DFT results

| crystal | space group | system | functional | remark | result |
|---|---|---|---|---|---|
| monoclinic HfO2 | - | defect pair of barium incorporated on the hafnium sublattice and titanium incorporated on the hafnium sublattice (Ba_{Hf}–Ti_{Hf}), charge -3, spin 1/2, about C1 symmetry, nucleus: Ti with 6 O at 1.83 to 2.24 Å, part of the defect and with the most spin | HSE06 | not checked against measurements; the sign means little, as η is near 1 | quadrupole coupling eQVzz/h of ⁴⁷Ti 20.6 MHz; field-gradient asymmetry η 0.98 |
| tetragonal rutile SnO2 | - | defect pair of indium incorporated on the tin sublattice and indium incorporated on the tin sublattice (In_{Sn}–In_{Sn}), most stable configuration of each charge state | HSE06 | the pair may not be bound; not checked against measurements | lowest principal value of the elastic dipole (positive if it expands the crystal) (charge -2, Fermi level at the valence band top) 12.4 eV; middle principal value of the elastic dipole (positive if it expands the crystal) (charge -2, Fermi level at the valence band top) 13.0 eV; highest principal value of the elastic dipole (positive if it expands the crystal) (charge -2, Fermi level at the valence band top) 15.3 eV |
| reaction Ru(dmbd)(CO)3* → Ru(dmbd)(CO)2* + CO* on Ru(10-15) precovered with 11.8 H per nm² | - | 1.69 nm² cell, dmbd: 2,3-dimethylbutadiene | r2SCAN+rVV10//rev-vdW-DF2 | the same calculation in rev-vdW-DF2 missed its lab check on clean surfaces' barriers | energy of the transition state relative to the gas-phase reactant -3.25 eV |
| protonolysis reaction TaI5 + (CH3)2NNH2 → Ta(CH3N(CH3)NH)I4 + HI in the gas phase | - | - | transition-state theory with Eckart tunneling on PW6B95-D3(BJ)//ωB97X-D3(BJ) | the same calculation in ωB97M-V missed its lab check on rates; overstated, as the saddle lies below the reactants | log10 of the rate constant in cm³ molecule⁻¹ s⁻¹ (100 °C, high-pressure limit) -15.4; log10 of the rate constant in cm³ molecule⁻¹ s⁻¹ (200 °C, high-pressure limit) -15.5; log10 of the rate constant in cm³ molecule⁻¹ s⁻¹ (300 °C, high-pressure limit) -15.5; log10 of the rate constant in cm³ molecule⁻¹ s⁻¹ (400 °C, high-pressure limit) -15.5 |
| InAl3As4 | P-43m | interstitial Fe, an ordered alloy | r2SCAN with HSE06 band edges | a lower state may be missing; less sure for a partly filled d or f shell | transition level above valence band (+2/+1) 0.58 eV; transition level below conduction band (+2/+1) 1.57 eV; transition level above valence band (+1/0) 1.40 eV; transition level below conduction band (+1/0) 0.75 eV |
| MoO2Cl2 on a (2×2)-O overlayer at fcc hollows on Pt(111), θ_O = 1/4 ML | - | undissociated, 0.94 molecules/nm² | rev-vdW-DF2 | not checked against measurements; a bond of the surface opens | adsorption energy (negative if bound) -1.68 eV |
| free-standing TiO2(001) (α-PbO2-type parent phase, Pbcn, No. 60, thickness of 2 cation layers) | - | indexing cell: 4.5 × 5.5 × 4.9 Å, adsorbates: none | PBEsol on r2SCAN+rVV10 geometries | not checked against measurements; the film left that phase as it relaxed, and what it became depends on the search | excess energy per surface area (mean of both faces, relative to the crystal) 0.813 J/m² |
| Ni in place of one Si atom 3.8 Å below the Co/Si-terminated CoSi2(110) surface | - | - | RPBE on rescaled rev-vdW-DF2 geometries | the same calculation in rev-vdW-DF2 missed its lab check on pure metals | substitution energy (Ni taken from ferromagnetic solid Ni, Si returned to solid Si) 0.90 eV |
| clean Cu(100) | - | Hf atom (bonded to 4 Cl, and to 5 Cu of the surface) of intact adsorbed HfCl4, at a coverage of 0.99/nm² | r2SCAN+rVV10 | - | bond length Hf-Cl 2.45 Å; shortest bond length Hf-Cu (to the surface) 2.42 Å; longest bond length Hf-Cu (to the surface) 3.21 Å; height above the adsorbate-free surface's top heavy atom 2.1 Å |
| restructured α-cristobalite-phase SiO2(101) with NH2 present, after adsorbing 1.2 HF per square nanometre | - | removal of one surface atom as H2O(g), simulation cell with a 1.63 nm² cross-section parallel to the surface | HSE06//r2SCAN+rVV10 | not checked against measurements; an upper bound; the surface is metastable, as it has a lower form | removal energy (at the easiest site found, with any ligands taken from the surface) 4.13 eV |
| reaction Ni(CH2CHCH2)(Cp)* → Ni(CH2CHCH)(Cp)* + H* on Al/Ni-terminated NiAl(110) precovered with 2.1 CH3CH(CH2)CH3 per nm² | - | 0.94 nm² of surface per periodic cell | RPBE//rev-vdW-DF2 | - | energy of the transition state relative to the gas-phase reactant 2.16 eV; energy of the transition state less that on the clean surface, both relative to the gas 0.59 eV |
| Cu3Sn | Pmmn | cleavage on the (010) plane, D0a structure, axes b < c < a, cut between atomic planes 2.14 Å apart, with Cu and Sn outermost on both sides | r²SCAN | - | density of broken bonds 45.9 per nm²; longitudinal elastic stiffness along the plane's normal 213 GPa |